Calculated properties

At the r2SCAN level, the (100) surface of Ca2Au2Zn (space group P4/mbm) (3.7 Å film) shows a work function of 2.8 eV.

At the r2SCAN+rVV10 level, a 2D form of In2SiS3 (space group P-1) (1 layer thick) shows a reciprocal of the direction-averaged inverse hole effective mass of 1.917 m_0.

At the r2SCAN+D3(BJ)-ATM level, the (10-10) face of TaAs (space group P63/mmc) (t_film = 11.6 Å) shows a γ_surf of 1.8 J m-2.

According to r2SCAN+D3(BJ), the (001) surface of CsBH4 (space group F-43m) (10.8 Å film) has a conduction band minimum below the vacuum level of 0.7 eV.